{"formula": "a-InGaZnO₄ (cooling rate 3 K/ps)", "case": "hydroxyl's H at interstitial H (charge -1; with two electrons trapped on metals)", "xc": "LAK on r²SCAN geometries", "remark": "such values missed their lab check, which had only other elements; a learned potential made the glass; some sites may ionize in a larger cell; some sites aren't minima in HSE06; most sites include a lasting rearrangement of the glass; most sites are probably less stable than at charge +1", "²H nuclear quadrupole coupling constant C_Q for H on O coordinated to 1 In and 1 Zn (mean absolute value, 4 sites) [MHz]": 0.276}
{"formula": "TaCl₅ adsorbed on the Si-terminated TaSi₂(101̄2) surface pre-covered by 13.8 H nm⁻²", "case": "supercell area of 1.53 nm²", "xc": "rev-vdW-DF2", "remark": "this method missed its lab check on clean surfaces", "adsorption energy (negative values indicate binding) [eV]": -0.95}
{"formula": "reaction HI* → H* + I* on Ni-terminated δ-Ni2Si(100) (axes b < a < c) precovered with 6.7 I per nm²", "case": "supercell area of 1.05 nm²", "xc": "RPBE//rev-vdW-DF2", "remark": "the barrier may be too high, as the path starts above the reactants' lowest state; any barrier to entering the layer is left out; the saddle is mainly another motion than the bond's breaking", "Ea,app (from the gas-phase reactant) [eV]": 0.57}
{"formula": "α-quartz GeO₂", "sg": "P3₁21, #152", "case": "substitutional Li impurity at the Ge site (LiGe)", "xc": "r2SCAN", "shortest Li–O separation, defect charge 0 [Å]": 1.88, "lithium displacement from the lattice site in the 0 charge state [Å]": 1.29, "shortest Li–O separation, defect charge -1 [Å]": 1.85, "lithium displacement from the lattice site in the -1 charge state [Å]": 1.03, "shortest Li–O separation, defect charge -2 [Å]": 1.82, "lithium displacement from the lattice site in the -2 charge state [Å]": 0.45}
{"formula": "(0001) face of β-Si₃N₄ bearing 6.0 NH₂ and 6.0 NH per 100 Å²", "case": "reaction Ta-N-H* + AlCl3 → Ta-N-AlCl2* + HCl (next cycle's ligand exchange; following N-H* + TaCl5 → N-TaCl4* + HCl and then N-TaCl4* + NH3 → N-TaCl3(NH2)* + HCl and then N-TaCl3(NH2)* + NH3 → N-TaCl2(NH2)2* + HCl and then N-TaCl2(NH2)2* + NH3 → N-TaCl(NH2)3* + HCl and then N-TaCl(NH2)3* + NH3 → N-Ta(NH2)4* + HCl; the grafted Ta is bonded to one NH of the surface), cell area 1.50 nm²", "xc": "transition-state theory on r²SCAN+rVV10", "remark": "this method missed its lab check on barriers; a higher saddle may lie on the way; a lower path may exist; the products lie above the transition state", "log₁₀ of the barrier-crossing rate constant (s⁻¹) from an intermediate at 100 °C": -4.0, "log₁₀ of the barrier-crossing rate constant (s⁻¹) from an intermediate at 200 °C": -0.4, "log₁₀ of the barrier-crossing rate constant (s⁻¹) from an intermediate at 300 °C": 1.9, "log₁₀ of the barrier-crossing rate constant (s⁻¹) from an intermediate at 400 °C": 3.5}
{"formula": "wurtzite AlN with Ca on 8.33% of the cation sites and Ti on 8.33% of the cation sites", "case": "(0001) film at -2% biaxial strain, one quasi-random Al40Ca4Ti4N48 cell, uniform polarization reversal through the layered hexagonal structure", "xc": "PBEsol", "remark": "not checked against measurements", "ferroelectric switching barrier [meV per formula unit]": 477.6, "energy of the polarization-reversed state with respect to the starting state, for a fixed dopant arrangement [meV per formula unit]": 12.9, "half of the polarisation reversal 2P_s along the c-axis [μC/cm²]": 136.0}
{"formula": "bare Pt(111)", "case": "reaction BH3 → BH2* + H* (dissociative adsorption), 1.07 nm² cell", "xc": "r²SCAN+rVV10", "remark": "this method missed its lab check on barriers; no saddle was found; the barrier from the intact adsorbed state is unknown", "energy barrier measured from the start of the path [eV]": 0.00}
{"formula": "W2C", "sg": "P-31m", "case": "interstitial Ir", "xc": "RPBE on r²SCAN geometries", "remark": "not checked against measurements", "Ir defect formation energy (reference: elemental bulk Ir) [eV]": 4.85}
{"formula": "SnH₃(CH₃) + BH₃ → SnH₄ + BH₂CH₃ (gas-phase ligand exchange)", "xc": "ωB97M-V//ωB97X-D3(BJ)", "remark": "not checked against measurements", "activation enthalpy at 298 K relative to the separated reactants on the singlet surface [kJ mol⁻¹]": 35.7}
{"formula": "a-In-Ga-O (cation ratio In:Ga = 2:1)", "case": "O atom (bonded to 2 In and 1 Ga; 2.98 Å from the defect) at interstitial H (charge -1; as H on metal; nearest metals In at 1.9 Å, In at 2.3 Å, Ga at 3.0 Å, Ga at 3.1 Å and In at 3.2 Å)", "xc": "HSE06 on r²SCAN geometries", "remark": "such values missed their lab check; a learned potential made the glass; usually not the lowest form at this charge; the sign means little, as η is near 1", "NQCC C_Q for ¹⁷O [MHz]": 5.44}
{"formula": "(2×1) Si(100) with one hydrogen atom chemisorbed on each atom of the surface dimers", "case": "etch step (*Si)2(*SiH)SiBr + Br2(g) → (*Si)2SiBr2 + *SiHBr (Br2 breaking the Si-Si dimer bond), cell area 1.18 nm²", "xc": "RPBE//r²SCAN+rVV10", "remark": "r2SCAN+rVV10 missed its lab check on barriers; a lower path may exist; for an etchant aimed at that atom, though a free one may go elsewhere", "Ea (from the adsorbed state) [eV]": 0.61, "saddle-point energy relative to the separated-reactant asymptote [eV]": 0.70, "overall energy barrier (largest rise from any state to a later one) [eV]": 0.70}
{"formula": "m-HfO₂(1̄11) surface with mixed hydroxylation, 2.3 bridging and 2.3 terminal OH per nm²", "case": "reaction W(CO)6 → W(CO)5* + CO (neutral ligand's displacement), 1.31 nm² supercell", "xc": "rev-vdW-DF2//r²SCAN+rVV10", "remark": "not checked against measurements", "energy of the separated products relative to the separated reactants [eV]": 0.30, "reaction energy excluding product desorption (separated reactants to adsorbed products) [eV]": -0.03, "E_des (product) [eV]": 0.34}
{"formula": "reaction Ir(MeCp)(cod)* → Ir(cyclo[CCH2CH2CHCHCH2CH2CH])(MeCp)* + H* on Ir(111) precovered with 5.0 O per nm²", "case": "1.61 nm² cell, cod: 1,5-cyclooctadiene", "xc": "harmonic transition-state theory on r²SCAN+rVV10//rev-vdW-DF2", "remark": "the same calculation in rev-vdW-DF2 missed its lab check on clean surfaces' barriers", "log10 of the forward rate constant in s⁻¹ at 200 °C": 6.3, "log10 of the forward rate constant in s⁻¹ at 300 °C": 7.5, "log10 of the forward rate constant in s⁻¹ at 400 °C": 8.4}
{"formula": "fluorinated (101̄0)-oriented wurtzite ZnO, fluorine areal density 11.9×10¹⁴ cm⁻²", "case": "ligand transfer F* + Ga(CH3)3 → CH3* + GaF(CH3)2, which hands CH3 to a top Zn atom (originally bonded to 4 F and 1 O), 1.34 nm² supercell", "xc": "RPBE//r²SCAN+rVV10", "remark": "not checked against measurements; the surface is metastable, as it has a lower form", "most strongly bound state energy found, relative to the isolated reactants [eV]": 0.13, "reaction energy from the most stable bound state found to the separated products [eV]": 0.21}
{"formula": "TiSi₂", "sg": "Cmcm, #63", "case": "substitutional Ca impurity at the Ti site (CaTi), rich limits from the elemental reference phases or the onset of spontaneous vacancy formation, neglecting secondary compound phases", "xc": "optB86b-vdW on r²SCAN geometries", "remark": "not checked against measurements", "Ca impurity formation energy in the Ti-rich limit, referenced to bulk Ca [eV]": 2.14, "Ca impurity formation energy in the Si-rich limit, referenced to bulk Ca [eV]": 0.45}
{"formula": "third intermediate in the aqueous cleavage of the Si-N bond of Si(NH2)(OH)2-N(SiH3)2 (a cluster model of silicon nitride) by OH⁻ with N(CH3)4⁺", "case": "3 further explicit waters, etchant at 1 mol/L, its parts already together, associative path; at this point: adduct", "xc": "B3LYP-D4/C-PCM", "r(Si–N_leaving) [Å]": 1.851}
{"formula": "Cu(CH3C(CH2)CH3) adsorbed on Al/Cu-terminated η2-CuAl(001) (axes b < c < a)", "xc": "rev-vdW-DF2", "shortest Cu–Al bond length between adsorbate and surface [Å]": 2.45, "shortest Cu_ads–Cu_surf distance [Å]": 2.48, "longest Cu-C bond length in the adsorbate [Å]": 2.16, "length of the longest C-C bond within the adsorbed species [Å]": 1.51}
{"formula": "an extra Mn atom in amorphous Si3N4", "case": "charge +3, Fermi level at mid-gap, mean over cells' lowest sites", "xc": "DD-PBE0 on r²SCAN geometries", "remark": "not checked against measurements; a learned potential made the glass; charge or spin leaves the guest in some cells; the guest binds to a flaw of the glass in some cells; the glass settled further in some cells", "incorporation energy relative to an isolated Mn atom [eV]": -0.30}
{"formula": "reaction Ru(CO)4* → Ru(CO)3* + CO* on Ru/Si-terminated CsCl-type RuSi(110) precovered with 3.1 N(CH3)2 per nm²", "case": "supercell area of 0.97 nm²", "xc": "rev-vdW-DF2", "remark": "the surface itself rearranges", "breaking Ru-C bond distance at the TS [Å]": 3.48, "magnitude of the imaginary vibrational wavenumber at the saddle point, slab kept rigid [cm⁻¹]": 28, "net atomic Bader charges summed over the adsorbate in the transition state [e]": -0.74, "ZPE correction to the forward barrier [eV]": 0.02}
{"formula": "regular Si–O bond near the m-HfO₂(001)/a-SiO₂ interface", "case": "0.6 Å into the amorphous SiO2 from interface 1, total charge 0, reaction: Si-O + a free H atom → Si• + H-O", "xc": "HISS", "remark": "one path at one site in one model; the bonds that change differ from those named; not checked against measurements", "initial-state energy relative to the neutral site and a free H atom [eV]": 0.02, "final-state energy referenced to the neutral site and a free hydrogen atom [eV]": 0.24}
{"formula": "rock salt AlN with As on 8.33% of the anion sites", "case": "stress-free, Al48N44As4 cell", "xc": "PBEsol", "remark": "the same calculation in r2SCAN+rVV10 missed its lab check", "ΔE relative to wurtzite [meV per formula unit]": 367.1}
{"formula": "single hydrogen atom at an oxygen vacancy site in amorphous In-Ga-Sn oxide, cation ratio In:Ga:Sn = 1:1:1", "case": "mean over sites, Fermi level at the conduction band minimum, against ½O₂ and ½H₂", "xc": "DD-PBE0", "remark": "a learned potential made the glass; not checked against measurements; some of its traps are shallow in r2SCAN, and may ionise in a larger cell; at some sites another trap is over 1 eV lower", "ΔEf (charge -1) [eV]": 4.44}
{"formula": "HfZrO4", "sg": "Pc", "case": "C on O's site, on the O site with 2 Hf + 2 Zr neighbours at a mean 2.19 Å, and after taking an electron on the O site with 2 Hf + 2 Zr neighbours at a mean 2.19 Å, net spin 0 μB at charge +4 and 1 μB at charge +3, in a metastable form at charge +3", "xc": "HSE06", "remark": "it has rearranged away from the named sites; the host also self-traps holes; from an extrapolated curve; such barriers missed their lab check, and real ones can be far lower", "activation barrier for capture of a hole at charge +3, Marcus model [eV]": 1.86}
{"formula": "single Cs atom on freestanding pristine monolayer GaSe", "xc": "rev-vdW-DF2 on r²SCAN+rVV10 geometries", "remark": "not checked against measurements; may not be converged", "out-of-plane migration barrier through the layer from the landing site [eV]": 4.49}